Simulation summary

1. BaCu2Ga [R-3m, rhombohedral]: r2SCAN reflectivity at 450 nm 43 %, reflectivity at 550 nm 61 %, reflectivity at 633 nm 62 %, reflectivity at 650 nm 60 %
2. PtAg2Au4 [C2/m, monoclinic]: r2SCAN reflectivity at 450 nm 53 %, reflectivity at 550 nm 62 %, reflectivity at 633 nm 67 %, reflectivity at 650 nm 68 %